First-principles data

Compound	Symmetry	Case	Functional	Remark	Result
the reaction SiH2OCH(CH3)2* → CH3CH(CH3)O* + SiH2* on Si/Ti-terminated C54-TiSi2(131) (axes a < b < c)	-	-	harmonic transition-state theory on optB88-vdW//rev-vdW-DF2	the same calculation in rev-vdW-DF2 missed its lab check on barriers	200 °C forward rate constant, log10(k/s⁻¹) 10.7; 300 °C forward rate constant, log10(k/s⁻¹) 11.1; 400 °C forward rate constant, log10(k/s⁻¹) 11.4; lg(k_rev/s⁻¹) at 300 °C, site-normalised, unit coverages 7.5
polar o-ZrO2 with 12.5% of the cations replaced by Ce	-	epitaxial constraint: polar phase (111), biaxial strain 0%, orientation of lowest energy for this phase, 1 SQS, Zr28Ce4O64	LDA	not checked against measurements	computed electronic band gap (counting any defect levels) 2.08 eV
the reaction Cu(cod)* → Cu(cyclo[CCH2CH2CHCHCH2CH2CH])* + H* on Al/Cu-terminated θ-CuAl2(101)	-	cod: 1,5-cyclooctadiene	optB88-vdW//rev-vdW-DF2	this method puts whole depositions too far uphill	ΔE of reaction with adsorbates at infinite separation 0.08 eV
oxygen vacancy (V_O) close to the interface between amorphous ZrO2 and amorphous Al2O3	-	z = 2.0 Å into a-ZrO2 (z = 0 at interface 1), bonding neighbors: 3 Zr	HISS	one site in one model; the glass itself may hold the carrier; the defect moves or rebonds away from this site; not converged with the cell's size; a lower structure may be missing; the same calculation in HSE06 missed its lab check	(+2/0) charge transition level above the a-ZrO2 VBM 4.90 eV
amorphous In-Ga-Zn oxide (In:Ga:Zn = 1:2:1)	-	Zn atom (bonded to 4 O at 1.93 to 2.04 Å) (the higher in coupling of 2 such), defect-free, quenched sample 5	r2SCAN with semicore states	such values missed their lab check; a learned potential made the glass	nuclear quadrupole coupling constant C_Q of ⁶⁷Zn 13.7 MHz
one additional F atom incorporated in an amorphous W2C matrix	-	in one cell, at the highest saddle of the easiest endless path, with nearby atoms W 2.13, W 2.18, W 2.24, C 2.26, C 2.40, W 2.48, W 2.65, W 2.72 Å away, without zero-point energy	RPBE on rescaled r2SCAN geometries	not checked against measurements; a most stable site has a host atom moved to another place, and a lower one may have been missed; for H in metallic glasses such barriers are mostly above the measured ones; a learned potential made the glass	diffusion activation energy 2.25 eV
aqueous conversion of [La(C3H2O4)2(H2O)7]⁻ (tricapped trigonal prismatic, singlet, ligand bound by 2 carboxyl O) to [La(C3H2O4)2(H2O)4]⁻ (dodecahedral, singlet, ligand bound by 4 carboxyl O)	-	balanced by liquid water; ligand, in any protonation state: malonate	ωB97M-V/SMD//B3LYP-D4 with no outer waters	not checked against measurements	ΔG⦵ at 25 °C -16.1 kJ/mol
the aqueous equilibrium [Ba(H2O)9]²⁺ + C4H4O6²⁻ ⇌ [Ba(C4H4O6)(H2O)6] + 3 H2O	-	ligand, in any protonation state: L-tartrate	ωB97M-V/C-PCM//B3LYP-D4 with no outer waters	the same calculation in ωB97M-V/SMD missed its lab check	log K for binding at 25 °C 6.2
half a monolayer of O in threefold-hollow sites on W(110), 2×1	-	band of the rock of CH3 bonded to N (mixed with the antisymmetric N-C stretch of CH3 bonded to N; the 3rd highest in wavenumber of 3 such; 2 modes per cell) at the reacting site after the step SiMe3(NMe2) → SiMe3* + NMe2*, in-plane cell area of 1.1 nm²	r2SCAN+rVV10	the product may have lower forms	weight of the assigned motion in the band 71 %
MoSi2	I4/mmm	K diffusion by exchange with a vacancy, Si-site species + V_Si pair, chemical-potential range cut off by elemental precipitation or spontaneous vacancies, stability against other compounds not imposed	optB86b-vdW on r2SCAN geometries	the same calculation in r2SCAN missed its lab check; may not be converged with the cell's size; diffusion in real samples may be far faster	activation energy of diffusion with equilibrium vacancies, Mo-rich 1.86 eV; activation energy of diffusion with equilibrium vacancies, Si-rich 2.55 eV
InGaAs2	-	As recoil, CuAu-ordered zinc blende, struck atom bonded to 2 Ga and 2 In, 144-atom supercell at 0 K, kick along [-1 0.25 0.08], 41° off the nearest bond, aimed 1.6 Å wide of the Ga atom 1.9 Å ahead	r2SCAN molecular dynamics	not checked against measurements; from the kinematics of one head-on collision with a free atom	lowest H ion impact energy that can deliver the threshold recoil for any residual damage 313 eV; lowest He ion impact energy that can deliver the threshold recoil for any residual damage 85.2 eV; lowest B ion impact energy that can deliver the threshold recoil for any residual damage 37.2 eV; lowest F ion impact energy that can deliver the threshold recoil for any residual damage 25.4 eV; lowest Ar ion impact energy that can deliver the threshold recoil for any residual damage 18.1 eV; lowest As ion impact energy that can deliver the threshold recoil for any residual damage 16.4 eV
amorphous indium gallium oxide with an atomic In:Ga ratio of 2:1	-	O atom (neighbours In at 2.15 Å (which has 5 O), In at 2.21 Å (5 O), In at 2.22 Å (5 O), In at 2.38 Å (6 O); 2.33 Å from the defect) at an O vacancy (charge 0; the missing O was bonded to 2 In and 1 Ga; nearest metals Ga at 1.6 Å, In at 2.0 Å, In at 2.6 Å, In at 3.1 Å and In at 3.4 Å), spectrum broadened by 1 eV, photon energies calibrated using the experimental ZnO peak	LAK with a full core hole on r2SCAN geometries	not checked against measurements; a learned potential made the glass	O K-edge absorption cross section at the 1st of 3 peaks 1.40 Mb; cross section at the 2nd of 3 maxima in the O K-edge NEXAFS 0.54 Mb; O K-edge XANES intensity at the top of peak 3 of 3 (as a cross section) 0.38 Mb
hydroxylated (101) face of α-cristobalite (SiO2) bearing 4.9 Q³ silanols per nm²	-	etch step (*O)SiF3 + HF(g) + NH3(g) → *OH + NH3(g) + SiF4(g) (HF breaking the last Si-O back bond, with NH3 as the proton's relay), simulation cell of 1.63 nm²	HSE06-D3(BJ)//r2SCAN+rVV10	r2SCAN+rVV10 missed its lab check on barriers; a barrierless path may exist; a higher saddle may lie on the way; a lower path may exist; a proton is already shared or passed in the adsorbed state; the saddle covers only a later part of the step	energy barrier from the adsorbed reactants to the transition state 0.75 eV; ΔE_overall (maximum of later-state minus earlier-state energy, incl. desorption) 1.87 eV
SiH3N(CH3)2* → N(CH3)2* + SiH3* step on a mixed Ni/Si-terminated NiSi(111) slab carrying 1.9 co-adsorbed Cp per nm²	-	in-plane cell area 1.54 nm²	r2SCAN+rVV10//rev-vdW-DF2	the same calculation in rev-vdW-DF2 missed its lab check on clean surfaces' barriers; an adsorbed state may be short-lived; a lower path, on which other bonds change too, may exist	Ea from the adsorbed reactant 0.38 eV
bare (001) surface of monoclinic HfO2	-	Ta atom (in C10H30N5Ta; bonded to 5 N, and to O of the surface) of reacted Ta(NMe2)5 (split into C8H24N4Ta (on Hf and O) and C2H6N (on Hf)), coverage = 0.95/nm2	r2SCAN ΔSCF on r2SCAN+rVV10 geometries	its lab check passed, but had no case like this; the surface is metastable, as it has a lower form; includes a rearrangement of the slab; its calibration, in a metal, may not carry over; other products may be lower; less sure for a transition metal in a compound	Ta 4f7/2 core-level binding energy (CLBE, from the surface's pre-adsorption vacuum level, aligned to one measured peak) 30.68 eV
missing As atom near the interface of an Al2O3 film on In0.5Ga0.5As(110)	-	0.6 Å into the In0.5Ga0.5As from interface 1, the upper (110) face of In0.5Ga0.5As against Al2O3, at a site bonded to 1 Al + 2 Ga + 1 In	r²SCAN	one site in one model; one charge is only metastable; the same calculation in HSE06 missed its lab check	ε(+3/+2) − E_VBM, In0.5Ga0.5As -0.34 eV; ε(+3/+1) − E_VBM, In0.5Ga0.5As -0.49 eV; ε(+2/+1) − E_VBM, In0.5Ga0.5As -0.63 eV; ε(+1/0) − E_VBM, In0.5Ga0.5As 0.25 eV